Computed values

Task: estimate the result of a mean-field microkinetic model on rev-vdW-DF2 (worse than guessing on published processes) for thermal ALD of Pt on Pt(111) from Pt(CH3)2(cod), then O3 (doses: 10 Pa for 2 s then 100 Pa for 10 s, with 5 s purges, cod: 1,5-cyclooctadiene) (remark: this model missed its lab check; depends on steps whose barriers are unknown; the precursor already loosens a ligand as it lands; the model has no sink for the precursor's carbon, so any that stays limits growth; saturation is unsure, as dense layers rebuild the surface; the precursor may go on decomposing, so the real window may end far lower; the film may be impure).
Answer: T_low of the atomic layer deposition window, scanned from 50 to 400 °C 200 °C

Q: What does a mean-field microkinetic model on optB88-vdW//rev-vdW-DF2 (worse than guessing on published processes) give for thermal ALD of Ni on Ni(111) from Ni(dmap)2, then HI, then H2 (doses: 10 Pa for 2 s then 100 Pa for 10 s then 100 Pa for 10 s, with 5 s purges, dmap: 1-dimethylamino-2-propoxide) (remark: this model missed its lab check; the model has no sink for the precursor's carbon, so any that stays limits growth)?
A: The T_low of the atomic layer deposition window, scanned from 50 to 400 °C is 200 °C.

Task: estimate the result of a mean-field microkinetic model on r2SCAN+rVV10//rev-vdW-DF2 (worse than guessing on published processes) for thermal ALD of Cu on Cu(111) from Cu(hfac)2, then NH3, then H2 (doses: 10 Pa for 2 s then 100 Pa for 10 s then 100 Pa for 10 s, with 5 s purges, hfac: hexafluoroacetylacetonate) (remark: this model missed its lab check; the precursor already loosens a ligand as it lands; the model has no sink for the precursor's carbon, so any that stays limits growth).
Answer: T_low of the atomic layer deposition window, scanned from 50 to 400 °C 375 °C

Task: estimate the result of a mean-field microkinetic model on optB88-vdW//rev-vdW-DF2 (worse than guessing on published processes) for the thermal ALD cycle Co(CH2CHCH2)(CO)3 / purge / H2O / purge for Co on Co(0001) (doses: 10 Pa for 2 s then 100 Pa for 10 s, with 5 s purges) (remark: this model missed its lab check; the model has no sink for the precursor's carbon, so any that stays limits growth; saturation is unsure, as dense layers rebuild the surface).
Answer: T_low of the atomic layer deposition window, scanned from 50 to 400 °C 275 °C